Simulation summary

Crystal	Symmetry	System	Method	Remark	Result
CsKSb2SSe3	P1	-1.5% biaxial strain in the (001) plane	HSE06	-	calculated lowest direct bandgap 2.350 eV
Se2S	C2	+0.5% biaxial strain in the (010) plane	HSE06+D3	-	a-axis lattice constant 7.847 Å; unit cell dimension b 4.737 Å; cell parameter along the c axis 4.737 Å; theoretical density 3.584 g/cc; mean nearest-neighbor separation 2.203 Å; minimum first-shell coordination distance d$_{min}$ of Se 2.203 Å
tetragonal CdNaPO$_4$	I$\bar{4}$	-	r2SCAN	-	ε(0) 5.7
cubic YSeCl	F$\bar{4}$3m	-	HSE06	-	E$_{form}$ -2.16 eV atom⁻¹
hexagonal InFrTe$_2$	P6$_3$/mmc	-	HSE06	-	E$_{form}$ -0.66 eV atom⁻¹
Hg3ZnSeTe3	R3m	-	rev-vdW-DF2	doubtful: it includes the strain energy of another functional's geometry	E$_{form}$ -0.15 eV atom⁻¹
orthorhombic Zn$_2$Ni$_3$Fe$_3$C$_2$	Fmmm	-	PBEsol	-	mixing enthalpy with respect to Pm$\bar{3}$m Fe$_3$ZnC and Pm$\bar{3}$m Ni$_3$ZnC 6.215 meV atom⁻¹; Hill-averaged Poisson ratio 0.302; v$_L$ (polycrystal) 6.669 km/s; polycrystalline transverse sound velocity 3.550 km/s; Debye temperature (elastic) 543.5 K
orthorhombic Rb$_4$Br$_2$IClF$_4$	Amm2	-	LDA	-	E$_{form}$ -2.19 eV atom⁻¹